TASK gives interstitial In near the interface of amorphous SiO2 on amorphous InGaZnO4 (model 2) (3.7 Å into the amorphous SiO2 from interface 2, bonded to 4 O at charge +3, bonded to 1 O at charge +1) (remark: one site in one model; includes a wider rearrangement of the stack; not converged with the cell's size; an unsure charge correction; the same calculation in HSE06 missed its lab check) a transition level above valence band of amorphous InGaZnO4 (+3/+1) of 1.82 eV. TASK gives O-site N near the a-Al2O3/a-InGaZnO4 interface (a-Al2O3 side, 2.6 Å from interface 2, site with 2 Al nearest neighbors) (remark: one site in one model; one charge is only metastable; the glass itself may hold the carrier; includes a wider rearrangement of the stack; not converged with the cell's size; an unsure charge correction; its depth differs with its charge; the same calculation in HSE06 missed its lab check) a transition level above valence band of amorphous InGaZnO4 (+5/+4) of 0.05 eV.